Computed values

Al6Ru in Cmcm, r2SCAN-optimized geometry with lattice parameters b < a < c by LAK → mean Fermi velocity 5.87 ×10⁵ m/s
Re2SbO6 in C2/c, structure optimized with r2SCAN, axes chosen so that a > c > b by r2SCAN + SOC → mean Fermi velocity 3.23 ×10⁵ m/s
Ga7Cs in R-3m, r2SCAN-optimized geometry by HSE06 → mean Fermi velocity 6.65 ×10⁵ m/s
Al2Ga2Ca in I4/mmm, r2SCAN-optimized geometry by PBEsol → mean Fermi velocity 7.89 ×10⁵ m/s